A neutral antimony-site vacancy (site 2 of 2) in GePtSb<sub>2</sub>Te<sub>5</sub> (No. 156) (36 atoms per supercell) was studied in rev-vdW-DF2, where its average outward breathing displacement of the defect's nearest neighbours equals -0.114 Å and its maximum displacement of a host atom from its unrelaxed position equals 0.202 Å.
Within HSE06, Al<sub>4</sub>AsN<sub>3</sub> (No. 215) is found to have a calculated energy gap between occupied and unoccupied states of 0.000 eV.
The (110) facet of CoNiSi<sub>2</sub> (No. 26) (8.2-Å-thick slab) was studied in r2SCAN, where its work function Φ equals 4.5 eV.
Within MACE-MPA-0+D3(BJ) (machine-learned potential), GaInP<sub>2</sub> (No. 156) is found to have a volume per atom of 23 Å³/atom.
The (010) surface of BeCd4Se2Te3 (Cm) (4.3 Å film) was studied in HSE06@PBE, where its VBM depth below vacuum equals 6.1 eV.
Within HSE06@PBE, the (100) facet of AlAsGa<sub>2</sub>Sb<sub>2</sub> (No. 44) (8.6-Å-thick slab) is found to have a calculated lowest direct bandgap of 1.077 eV.
Within HSE06, a substitutional phosphorus dopant in S (elemental sulfur) (No. 154) (1-in-27 replacement) (remark: doubtful) is found to have a calculated widest band gap in the vicinity of the Fermi level of 2.025 eV. Experiment gives undoped S (Fddd) a band gap of 2.6 eV (300 K).
Co<sub>3</sub>NiSi<sub>4</sub> (No. 146) was studied in PBE, where its density of states within about 0.4 eV of the Fermi energy equals 0.341 states/eV per atom.
A neutral scandium-site vacancy in B<sub>4</sub>Co<sub>4</sub>ScY (No. 123) (pure-element reservoirs, 40-atom supercell) was studied in r2SCAN, where its defect formation energy equals 4.8 eV.
The (11-20) facet of CSi<sub>3</sub> (No. 156) (5.1-Å-thick slab) was studied in PBE+D3(BJ), where its work function Φ equals 5.3 eV.
The (110) facet of zinc-blende magnesium selenide (8.4-Å-thick slab) was studied in PW91, where its calculated band gap equals 2.8 eV. Experimentally, bulk MgSe (zinc blende, F-43m) has a band gap of 4.05 eV (300 K).
HfCl<sub>4</sub> (hafnium(IV) chloride) (No. 13) was studied in r²SCAN+rVV10, where its shear modulus (VRH average) equals 8.27 GPa and its Hill-averaged Young's modulus equals 20.64 GPa.
Within PBE, a mercury substitutional on indium (site 2 of 2) in AlIn<sub>3</sub>N<sub>2</sub>P<sub>2</sub> (No. 35) (Hg doping level: 8.33%) is found to have a lattice constant a of 7.307 Å, a lattice parameter b of 7.713 Å, a lattice parameter c of 5.436 Å, a doped-site bond distance d<sub>avg</sub>, averaged over the 4 nearest neighbours of 2.470 Å and a relative variation of the volume per atom of -0.011 %.
Within RPBE, Hg<sub>3</sub>Te<sub>4</sub>Zn (No. 215) is found to have a mixing energy relative to HgTe and ZnTe in the F-43m structure of 4.552 meV atom⁻¹.
Within HSE06@PBE, the (0001) facet of SnO<sub>2</sub> (tin(IV) oxide) (No. 154) (10.6-Å-thick slab) is found to have a calculated band gap of 3.3 eV. Experiment gives bulk SnO2 (phase not stated) a band gap of 3.6 eV (macroscopic bulk).
Within PBE, AlCoMnSi (No. 216) is found to have a mean Fermi velocity ⟨v<sub>F</sub>⟩ of 3.163 10⁵ m/s, a shear modulus (VRH average) of 118.0 GPa, a Hill-averaged Young's modulus of 298.4 GPa, an elastic modulus C<sub>11</sub> of 351.1 GPa, an elastic modulus C<sub>12</sub> of 141.7 GPa and an elastic modulus C<sub>44</sub> of 127.7 GPa.